PBEsol gives the (10-10) ZrV2N3 surface [No. 164] (10.5 Å thick layer) a surface formation energy of 2.16 J/m2. MACE-MPA-0 (machine-learned potential) predicts that the (001) pyrite-type copper diselenide surface (12.1 Å thick layer) has a surface formation energy of 0.15 J/m2. PBE gives the (110) surface of Li2MgTl [Fm-3m] (4.7 Å film) (remark: doubtful: it includes the strain energy of another functional's geometry) a surface formation energy of 0.51 J/m2. MS2 gives a (100) slab of niobium diphosphide (NbP2) [No. 12] (15.4 Å thick layer) (remark: doubtful: it includes the strain energy of another functional's geometry) a surface formation energy of 2.40 J/m2. PBE predicts that the (110) surface of Ru [Fm-3m] (9.4 Å film) has a surface formation energy of 2.83 J/m2. r²SCAN gives the (010) YNiC2 surface [No. 38] (9.0 Å thick layer) a surface formation energy of 2.28 J/m2. rSCAN predicts that the (0001) surface of WMo3 [R-3m] (4.5 Å film) (remark: doubtful: it includes the strain energy of another functional's geometry) has a surface formation energy of 3.25 J/m2. LDA predicts that the (110) NaCl-type indium monoselenide surface (10.5 Å thick layer) (remark: doubtful: it includes the strain energy of another functional's geometry) has a surface formation energy of 0.45 J/m2. r²SCAN gives a (001) slab of tungsten digermanide (WGe2) [No. 139] (12.3 Å thick layer) (remark: doubtful: it includes the strain energy of another functional's geometry) a surface formation energy of 1.67 J/m2. PBE gives the (100) Sr2Pt2Cd surface [No. 71] (9.1 Å thick layer) (remark: doubtful: it includes the strain energy of another functional's geometry) a surface formation energy of 0.72 J/m2. LAK predicts that the (001) NaCl-type tin monoselenide surface (12.0 Å thick layer) (remark: doubtful: it includes the strain energy of another functional's geometry) has a surface formation energy of -0.06 J/m2. PET-MAD-S 1.6 (machine-learned potential) predicts that the (110) LuYOsAg surface [No. 216] (9.7 Å thick layer) has a surface formation energy of 1.37 J/m2. SevenNet-l3i5 (machine-learned potential) predicts that the (001) surface of BaSn [Cmcm] (14.2 Å film) has a surface formation energy of 0.31 J/m2. SevenNet-l3i5 (machine-learned potential) gives a (001) slab of lithium gallium oxide (LiGaO2) [No. 141] (6.4 Å thick layer) a surface formation energy of 1.00 J/m2. PET-OMat-S (machine-learned potential) gives the (11-20) NbCrAlC surface [No. 187] (4.5 Å thick layer) a surface formation energy of 2.36 J/m2. PBEsol predicts that the (100) surface of AgCu2AuSn2 [I4mm] (4.1 Å film) has a surface formation energy of 0.93 J/m2. SevenNet-l3i5 (machine-learned potential) gives the (100) LiBGeO4 surface [No. 82] (4.6 Å thick layer) a surface formation energy of 0.63 J/m2. PBE gives the (10-10) MgZrN2 surface [No. 166] (3.7 Å thick layer) a surface formation energy of 2.00 J/m2. PET-MAD-S 1.6 (machine-learned potential) predicts that the (110) surface of Nb4TiN5 [I4/mmm] (8.8 Å film) has a surface formation energy of 1.10 J/m2. r2SCAN+D3(BJ) gives the (001) monoclinic hafnia surface [No. 14] (7.9 Å thick layer) a surface formation energy of 1.83 J/m2. LDA predicts that the (11-20) InGaNSb surface [No. 156] (3.9 Å thick layer) (remark: doubtful: it includes the strain energy of another functional's geometry) has a surface formation energy of 0.37 J/m2. SevenNet-0 (machine-learned potential) gives the (0001) ilmenite-type lithium tantalate surface [No. 148] (14.5 Å thick layer) a surface formation energy of 0.27 J/m2. PBE gives a (010) slab of potassium cadmium trichloride (KCdCl3) [No. 62] (8.1 Å thick layer) a surface formation energy of 0.16 J/m2. PET-OMat-S (machine-learned potential) gives the (11-20) surface of CdSnTe3 [R3m] (8.8 Å film) a surface formation energy of -0.01 J/m2.